Simulation summary

Q: What does r2SCAN+rVV10 give for strontium indium sulfide (SrIn₂S₄) in Fddd?
A: The calculated E_g is 2.64 eV.

Q: What does r2SCAN+rVV10 give for MgZn₁₃P₄Se₈ in P4̄2m?
A: The mass per unit volume is 5.01 g cm⁻³, the energy relative to competing phases is 35 meV per atom and the cohesion energy is 2.91 eV atom⁻¹.

Q: What does HSE06 give for FeAlN₂ in P3m1?
A: The calculated E_g is 2.76 eV.

Task: estimate the r2SCAN result for BaZn(PO4)F in Cc.
Answer: formation energy per atom -2.79 eV atom⁻¹

Q: What does DD-r2SCANH with spin-orbit coupling give for RbK₂Tl₂In₂I₇ in I4/mmm?
A: The calculated E_g is 2.94 eV.

Task: estimate the r2SCAN result for HfTi₃N₄ in I4/mmm.
Answer: formation energy per atom -1.90 eV atom⁻¹

Q: What does r2SCAN+rVV10 give for CaAs₂O₆ in P3̄1m?
A: The mass per unit volume is 4.64 g cm⁻³, the energy relative to competing phases is -84 meV per atom and the cohesion energy is 4.82 eV atom⁻¹.

Task: estimate the r2SCAN result for NbFeAl in Imma.
Answer: spin polarization of the current (negative for minority spin) 0.00 %, lowest plasma frequency ω_p along any direction 1.84 eV, maximum directional plasma frequency ω_p,max 2.18 eV, resistivity–mean free path product 26.0 10⁻¹⁶ Ω m², minimum ρλ over the transport axes 23.4 10⁻¹⁶ Ω m² and product of bulk resistivity and mean free path along the least favourable axis 30.4 10⁻¹⁶ Ω m²

Q: What does r2SCAN give for Rh₄CuZn₅ in P4/m?
A: The K_0 is 179 GPa.

Task: estimate the HSE06 result for Na2BiSbSe4 in P2/m.
Answer: calculated E_g (direct) 1.55 eV

Task: estimate the r2SCAN+rVV10 result for pyroxene-type BiGaO₃.
Answer: formation energy per atom -1.73 eV atom⁻¹

Task: estimate the r2SCAN+rVV10 result for ZnH(OH) in P21.
Answer: modulus of elasticity in shear 14 GPa and Young's modulus 35 GPa

Task: estimate the r2SCAN result for RbTaTeO₆ in P3̄1c.
Answer: mass per unit volume 5.32 g cm⁻³, energy relative to competing phases 89 meV per atom and cohesion energy 5.17 eV atom⁻¹

Q: What does r2SCAN give for BaLa₆Al₂ThN₆ in Amm2 (remark: the magnetic order is undecided)?
A: The maximum local magnetic moment is 0.07 μ_B, the net magnetization is 0.03 T and the magnitude of the spin polarisation of the Fermi-level density of states is 10 %.

Q: What does r2SCAN+D4 give for the (0001) Nb₂S₅ surface in P321 (remark: perhaps lowered by a distortion)?
A: The surface energy per unit area is 0.10 J/m^2.

Q: What does r2SCAN give for Mg₂NiRhAs₂ in Pmn2₁?
A: The magnetic moment per atom is 0.00 μB/atom.

Q: What does r2SCAN give for the (112̄0) Zr₃Pt₄ surface in R3̄?
A: The surface energy per unit area is 1.65 J/m^2.

Q: What does HSE06 give for GdLu₂Al₅O₁₂ in I4₁/acd?
A: The calculated E_g is 6.28 eV.

Task: estimate the r2SCAN+U result for CuFe5O9 in P-1.
Answer: mean atomic volume 10.0 Å³/atom

Task: estimate the r2SCAN result for ZrInB in P3̄m1.
Answer: formation energy per atom -0.62 eV atom⁻¹

Task: estimate the r2SCAN result for Zr₁₁N₁₆ in P4̄.
Answer: K_0 199 GPa

Q: What does r2SCAN give for Li9Ti20N30 in C2?
A: The formation energy per atom is -1.54 eV atom⁻¹.

Q: What does r2SCAN give for LiSn₂F₉ in P3̄c1?
A: The modulus of elasticity in shear is 26 GPa and the Young's modulus is 57 GPa.

Task: estimate the r2SCAN, averaged at 300 K, over all directions result for chalcopyrite beryllium silicon nitride in I4̄2d.
Answer: ⟨m_h*⟩ 1.10 m0

Q: What does vdW-DF3-opt2 give for W₃Se₂S₄ in Cm?
A: The mean atomic volume is 18.7 Å³/atom.

Task: estimate the evGW0 result for AlSeBr₇ in Pc.
Answer: calculated E_g 4.41 eV

Task: estimate the learned potential, on a structure that it relaxed and DFT didn't result for the (0001) Co₇Si₁₈ surface in R3̄m (slab: large).
Answer: MLIP adsorption energy of H (MLIP-relaxed structure, no DFT relaxation) -0.80 eV, MLIP adsorption energy of S (MLIP-relaxed structure, no DFT relaxation) -1.35 eV and ΔΔE_ads(H − S) with both relaxation and energies from a machine-learning interatomic potential and no DFT relaxation 0.56 eV

Task: estimate the PBEsol result for Y₃Ge₅Br in Pmmn.
Answer: calculated E_g 0.00 eV

Q: What does r2SCAN+U give for Gd₇Cu₁₆TiO₃₂ in P1?
A: The K_0 is 164 GPa.

Task: estimate the r2SCAN result for the (001) surface of NaCa3Mn6O16 in Cm.
Answer: surface energy per unit area 1.20 J/m^2

Q: What does r2SCAN+rVV10 give for Rh2Si3Te3 in Pc?
A: The modulus of elasticity in shear is 51 GPa and the Young's modulus is 128 GPa.

Task: estimate the PBEsol result for RbTa₇Mo₂N₁₀ in P6̄m2.
Answer: magnetic moment per atom 0.00 μB/atom